Calculated properties

SiSn (Pmm2) by GGA-PBEsol => volume 26.7 Å³ per atom
Mg3Hg3Se5S (Cm), +0.5% biaxial strain in the (001) plane by PET-OMat-S (machine-learned potential) => volume 28.3 Å³ per atom